Computed values

| Formula | Symmetry | Case | Method | Result |
|---|---|---|---|---|
| orthorhombic indium monosulfide | Pnnm, no. 58 | temperature: 300, carriers: holes, doping: 19 | DFT-r2SCAN | ratio of the maximum p-type power factor along the best axis to the worst-axis power factor at the same carrier concentration (AMSET, 300 K) 2.3; p-type zT_max at 300 K for an assumed κ_lat 0.28; deformation potential constant for holes 2.4 eV; AMSET input high-frequency relative permittivity 8.5 |
| chalcopyrite BeGeP2 | - | temperature: 300, carriers: holes, doping: 19 | DFT-r2SCAN | ratio of the maximum p-type power factor along the best axis to the worst-axis power factor at the same carrier concentration (AMSET, 300 K) 1.0; p-type zT_max at 300 K for an assumed κ_lat 0.73; deformation potential constant for holes 2.2 eV; AMSET input high-frequency relative permittivity 9.6; static dielectric constant εs (AMSET input) 10.7 |
| Zn4OS3 | P-43m, no. 215 | temperature: 300, carriers: holes, doping: 19 | DFT-r2SCAN | ratio of the maximum p-type power factor along the best axis to the worst-axis power factor at the same carrier concentration (AMSET, 300 K) 1.0; p-type zT_max at 300 K for an assumed κ_lat 0.55; deformation potential constant for holes 2.0 eV; AMSET input high-frequency relative permittivity 5.4; static dielectric constant εs (AMSET input) 9.4 |
| TlSbO3 | R-3, no. 148 | temperature: 300, carriers: holes, doping: 19 | DFT-r2SCAN | ratio of the maximum p-type power factor along the best axis to the worst-axis power factor at the same carrier concentration (AMSET, 300 K) 1.2; p-type zT_max at 300 K for an assumed κ_lat 0.12; deformation potential constant for holes 3.5 eV; AMSET input high-frequency relative permittivity 4.2 |